Computed values

Task: estimate the r2SCAN result for Ca2Pd3AlSi4 (space group P-4m2).
Answer: average Bader volume per Ca atom 13.2 Å^3, average Bader volume per Pd atom 22.0 Å^3, average Bader volume per Al atom 8.0 Å^3 and average Bader volume per Si atom 18.8 Å^3